First-principles data

compound, space group, functional, mean density of states in a window of roughly ±0.2 eV centred on EF [states/eV per atom], mean Fermi velocity ⟨vF⟩ [10⁵ m/s]
V2CoGa, Immm, MS-PBEl, 0.921, 2.563